DFT results

hydroxylated α-cristobalite SiO2(101) with 4.9 single silanols per nm², reaction O-Co(iPr-amd)* + NH3 → O-Co(NH2)* + HiPr-amd (co-reactant's ligand exchange; following O-H* + Co(iPr-amd)2 → O-Co(iPr-amd)* + HiPr-amd; the grafted Co is bonded to one O and one OH of the surface; iPr-amd = N,N'-diisopropylacetamidinato), 1.63 nm² cell by r2SCAN+rVV10 (remark: this method missed its lab check on barriers; a barrierless path may exist; the reference surface isn't in its lowest form; the reference surface relaxed to a lower form) => transition-state energy relative to the adsorbed state 0.70 eV, relative energy of the transition state (zero = separated reactants) -0.31 eV, reverse barrier height with respect to the products in their adsorbed state 0.25 eV, overall barrier height, largest energy difference between any state and a later, higher one, counting desorption 2.13 eV